Simulation summary

PtIr (P-6m2, hexagonal) was studied in r2SCAN, where its ρ_0λ within the basal plane equals 5.198 10⁻¹⁶ Ω m² and its ρλ along the c-axis equals 3.862 10⁻¹⁶ Ω m².
Within r2SCAN, VMoN2 (P-6m2, hexagonal) (fixed NbVN2 cell) is found to have a ρ_0λ within the basal plane of 8.395 10⁻¹⁶ Ω m² and a ρλ along the c-axis of 92.30 10⁻¹⁶ Ω m².
beta-AlCo ((001) in-plane biaxial strain of +1.6%, no out-of-plane cell relaxation) was studied in PBE, where its ρ_0λ within the basal plane equals 16.55 10⁻¹⁶ Ω m², its ρλ along the c-axis equals 18.99 10⁻¹⁶ Ω m², its total energy per atom referenced to zero strain equals 7.200 meV/atom and its average in-plane stress (tensile positive) equals 6.096 GPa.
Within PBEsol, CaC2-type YC2 (at 3 gigapascals) is found to have a ρ_0λ within the basal plane of 11.36 10⁻¹⁶ Ω m² and a ρλ along the c-axis of 7.991 10⁻¹⁶ Ω m².
bcc Rb ((001) biaxial strain, ε = -1.6%) was studied in r2SCAN, where its ρ_0λ within the basal plane equals 26.66 10⁻¹⁶ Ω m² and its ρλ along the c-axis equals 26.77 10⁻¹⁶ Ω m².
TiAlC2 (R-3m, rhombohedral) was studied in r2SCAN, where its ρ_0λ within the basal plane equals 7.455 10⁻¹⁶ Ω m² and its ρλ along the c-axis equals 12.93 10⁻¹⁶ Ω m².
AuCu (P4/mmm) (on the lattice of NiCu) was studied in PBE, where its ρ_0λ within the basal plane equals 8.870 10⁻¹⁶ Ω m² and its ρλ along the c-axis equals 7.026 10⁻¹⁶ Ω m².
Ta2VN3 (P-62m) was studied in PBEsol, where its ρ_0λ within the basal plane equals 25.70 10⁻¹⁶ Ω m², its ρλ along the c-axis equals 24.08 10⁻¹⁶ Ω m², its Hill-averaged Poisson ratio equals 0.260, its polycrystalline longitudinal elastic wave velocity v_l equals 6.986 km s⁻¹, its polycrystalline transverse sound velocity equals 3.978 km s⁻¹ and its Debye temperature from elastic constants equals 598.0 K.